DFT results

Formula; Symmetry; Case; Functional; Remark; Result
MgNiSi; P4/nmm; (001) surface, slab: large; RPBE; -; "H adsorption energy (RPBE) -0.24 eV; E_ads of CO (RPBE) -0.59 eV; energy of adsorption of H minus that of CO using the Hammer–Hansen–Nørskov revised PBE (RPBE) functional 0.35 eV"
L12 Pt₃Zn; -; (111) face; RPBE; -; "H adsorption energy (RPBE) -0.33 eV; S adsorption energy (RPBE) -1.22 eV; hydrogen adsorption energy minus sulfur adsorption energy calculated with the RPBE functional 0.89 eV"
tetragonal AlCu₃Ni₂Pt₈Zn₂; P4/mmm; (101) face; RPBE; -; "H adsorption energy (RPBE) -0.44 eV; E_ads of OH (RPBE) 0.01 eV; energy of adsorption of H minus that of OH using the Hammer–Hansen–Nørskov revised PBE (RPBE) functional -0.45 eV"
hexagonal Hg₂IrNa₃Sn₃; P6̄2m; (101̄0) face, slab: large; RPBE; relaxed again to a volume 11% larger than its try's; "H adsorption energy (RPBE) -0.06 eV; E_ads of CH₃ (RPBE) 0.86 eV; energy of adsorption of H minus that of CH₃ using the Hammer–Hansen–Nørskov revised PBE (RPBE) functional -0.92 eV"
C11b Al₂Fe; -; (001) face, slab: large; RPBE; -; H adsorption energy (RPBE) -0.52 eV
rhombohedral Co₃Ge₃IrSb₆Se₃; R3̄; (022̄1) face; RPBE; -; H adsorption energy (RPBE) -0.14 eV
CsPd9Ag6S2; P-3; (0001) surface; RPBE; -; H adsorption energy (RPBE) -0.07 eV
γ-MoNi₃; -; (001) face, slab: large; RPBE; -; "H adsorption energy (RPBE) -0.45 eV; N adsorption energy (RPBE) -0.62 eV; hydrogen adsorption energy minus nitrogen adsorption energy calculated with the RPBE functional 0.17 eV"
FeGaAl; I4mm; (001) surface, slab: large; RPBE; -; "H adsorption energy (RPBE) -0.34 eV; N adsorption energy (RPBE) -0.71 eV; hydrogen adsorption energy minus nitrogen adsorption energy calculated with the RPBE functional 0.36 eV"
trigonal Au₁₁C₃₀PdZr₃₃; P3̄; (0001) face, slab: large; RPBE; -; "H adsorption energy (RPBE) 0.00 eV; E_ads of OH (RPBE) 1.07 eV; energy of adsorption of H minus that of OH using the Hammer–Hansen–Nørskov revised PBE (RPBE) functional -1.06 eV"
tetragonal Au₆LiNi; P4/mmm; (001) face; RPBE; -; H adsorption energy (RPBE) 0.25 eV
orthorhombic GeNi₃Sn; Pmma; -; RPBE; −0.53 eV and −0.68 eV on other faces; H adsorption energy (RPBE) -0.46 eV
trigonal Fe₃Ga₂₈N₃₂Zn; P3m1; (101̄0) face, slab: large; RPBE; -; "H adsorption energy (RPBE) -2.32 eV; Cl adsorption energy (RPBE) -0.74 eV; hydrogen adsorption energy minus chlorine adsorption energy calculated with the RPBE functional -1.59 eV"
B20 FeGe; -; (100) face, slab: large; RPBE; -; "H adsorption energy (RPBE) 0.02 eV; Cl adsorption energy (RPBE) -0.77 eV; hydrogen adsorption energy minus chlorine adsorption energy calculated with the RPBE functional 0.79 eV"
tetragonal FeNiSi₄; P4/mmm; (101) face, slab: large; RPBE; -; "H adsorption energy (RPBE) -0.36 eV; S adsorption energy (RPBE) -0.86 eV; hydrogen adsorption energy minus sulfur adsorption energy calculated with the RPBE functional 0.51 eV"
Heusler Cu₂GaSc; Fm3̄m; (111) face; RPBE; -; "H adsorption energy (RPBE) -0.44 eV; E_ads of CH₃ (RPBE) 0.37 eV; energy of adsorption of H minus that of CH₃ using the Hammer–Hansen–Nørskov revised PBE (RPBE) functional -0.82 eV"
Fe2Ga5Si; Pnnm; (111) surface, slab: large; RPBE; -; "H adsorption energy (RPBE) -0.32 eV; S adsorption energy (RPBE) -1.38 eV; hydrogen adsorption energy minus sulfur adsorption energy calculated with the RPBE functional 1.06 eV"
orthorhombic C₁₀Mo₁₃; Imm2; (001) face, slab: large; RPBE; -; "H adsorption energy (RPBE) -0.09 eV; E_ads of CO (RPBE) -0.69 eV; energy of adsorption of H minus that of CO using the Hammer–Hansen–Nørskov revised PBE (RPBE) functional 0.60 eV"
Co2AlB2; C2/m; (011) surface; RPBE; -; "H adsorption energy (RPBE) -0.15 eV; N adsorption energy (RPBE) -0.27 eV; hydrogen adsorption energy minus nitrogen adsorption energy calculated with the RPBE functional 0.12 eV"